With PBEsol, we obtain for C4MoSiTi2 (P3m1) a density of states within about 0.4 eV of the Fermi level of 0.389 states/eV per atom.

Calculations on Al5Ga3N7P (P3m1) with AM05 yield a density of states within about 0.4 eV of the Fermi level of 0.061 states/eV per atom.

With mBEEF, we obtain for HfZr3Pb2As2 (P-3m1) (P-3m1 order with 17% unlike pairs) a density of states within about 0.4 eV of the Fermi level of 0.667 states/eV per atom.

With SCAN+rVV10, we obtain for GaPdSc (Pnma) a density of states within about 0.4 eV of the Fermi level of 0.486 states/eV per atom.

Calculations on O8VW3 (Immm) (-1.2% uniaxial strain along [001]) with r2SCAN yield a density of states within about 0.4 eV of the Fermi level of 0.317 states/eV per atom, a spin polarisation near the Fermi level of -20.74 %, a largest spin moment on one atom of 1.793 μB, an energy relative to the unstrained cell of 2.796 meV/atom and a uniaxial stress, positive in tension of -6.558 GPa.

Calculations on Ti2Nb4Mo8AlAg (C2/m) (+1.6% uniaxial strain along [100], other dimensions held) with HSE06 yield a density of states within about 0.4 eV of the Fermi level of 0.753 states/eV per atom, an energy relative to the unstrained cell of 4.119 meV/atom and a uniaxial stress, positive in tension of 4.923 GPa.

Calculations on Au2Ni (I4/mmm) with WC yield a density of states within about 0.4 eV of the Fermi level of 1.241 states/eV per atom.

Calculations on NiTi (P31m) (at 4 GPa) with OFR2 yield a density of states within about 0.4 eV of the Fermi level of 0.980 states/eV per atom, a spin polarisation near the Fermi level of 18.24 % and a largest spin moment on one atom of 0.340 μB.

With PBEsol, we obtain for C2Hf3Sb (P63/mmc) (+1.5% biaxial strain in the (0001) plane, other dimensions held) a density of states within about 0.4 eV of the Fermi level of 0.347 states/eV per atom, an energy relative to the unstrained cell of 8.671 meV/atom and a mean in-plane stress, positive in tension of 5.934 GPa.

With HSE06, we obtain for FePt3 (P4/mmm) a density of states within about 0.4 eV of the Fermi level of 0.480 states/eV per atom and a largest spin moment on one atom of 3.887 μB. When FePt3 (phase not stated) is measured, the ordered moment is 3.3 μB (for Fe).

Calculations on BaMo2O5 (C2/m) with PBEsol yield a density of states within about 0.4 eV of the Fermi level of 0.360 states/eV per atom.

Calculations on Ge5PbSe8 (C2/m) (on the lattice of Sn5PbSe8) with rVV10 yield a density of states within about 0.4 eV of the Fermi level of 0.562 states/eV per atom.

With mBEEF, we obtain for AgBi2F8 (C2/m) a density of states within about 0.4 eV of the Fermi level of 0.274 states/eV per atom.

Calculations on Co9Ga2Zn (P4/mmm) (-4.5% biaxial strain in the (001) plane) with r2SCAN yield a density of states within about 0.4 eV of the Fermi level of 0.940 states/eV per atom, a spin polarisation near the Fermi level of -71.94 % and a largest spin moment on one atom of 1.821 μB.

Calculations on SnMoS4 (I41md) with PBEsol yield a density of states within about 0.4 eV of the Fermi level of 0.541 states/eV per atom.

Calculations on Au2Ge7La4Ni6Si (I-42m) with r2SCAN yield a density of states within about 0.4 eV of the Fermi level of 0.530 states/eV per atom, a shear modulus (Hill average) of 56.23 GPa, a Young's modulus (Hill average) of 145.7 GPa, an elastic constant C11 of 166.0 GPa, an elastic constant C12 of 90.44 GPa and an elastic constant C13 of 93.13 GPa.

With r2SCAN, we obtain for Co2MnPt8 (C2/m) (on the lattice of MnCo2Ni8) a density of states within about 0.4 eV of the Fermi level of 0.760 states/eV per atom, a spin polarisation near the Fermi level of 1.21 % and a largest spin moment on one atom of 2.986 μB.

With OFR2, we obtain for Se8Sn2TiW (C2/m) a density of states within about 0.4 eV of the Fermi level of 0.490 states/eV per atom.

With rSCAN, we obtain for Mo3S8V (P-6m2) (+1.5% biaxial strain in the (0001) plane) a density of states within about 0.4 eV of the Fermi level of 0.100 states/eV per atom, a spin polarisation near the Fermi level of -11.96 % and a largest spin moment on one atom of 1.046 μB.

Calculations on Hf5S2Se6Te2 (P3m1) (-1.2% biaxial strain in the (0001) plane) with LDA yield a density of states within about 0.4 eV of the Fermi level of 0.208 states/eV per atom.

Calculations on Pt10InPb (Pmmm) with PBEsol yield a density of states within about 0.4 eV of the Fermi level of 0.851 states/eV per atom, a shear modulus (Hill average) of 51.51 GPa, a Young's modulus (Hill average) of 144.0 GPa, a Poisson's ratio (Hill average) of 0.398, a longitudinal speed of sound in a polycrystal of 3.915 km/s and a transverse speed of sound in a polycrystal of 1.615 km/s.

Calculations on As2HgP2Zn (C2) (C2 order with 50% unlike pairs) with PBEsol yield a density of states within about 0.4 eV of the Fermi level of 0.091 states/eV per atom and an energy relative to the C2 order with 67% unlike pairs of 4.399 meV/atom.

Calculations on Al4CoNi4Ru2 (P3m1) with HSE06 yield a density of states within about 0.4 eV of the Fermi level of 0.280 states/eV per atom, a spin polarisation near the Fermi level of -10.97 % and a largest spin moment on one atom of 1.675 μB.

Calculations on Mg3HfTi2Ag6 (Cmmm) with SCAN yield a density of states within about 0.4 eV of the Fermi level of 0.563 states/eV per atom, a spin polarisation near the Fermi level of 18.52 % and a largest spin moment on one atom of 1.002 μB.